formula  space group  theory  result
monoclinic FeSc$_{2}$Si$_{2}$  C2/m, monoclinic  DFT (r2SCAN)  density 4.09 g/cm³
tetragonal F$_{3}$OOs  P4$_{2}$/mnm, tetragonal  r2SCAN+rVV10  density 6.99 g/cm³; cohesive energy 4.53 eV/atom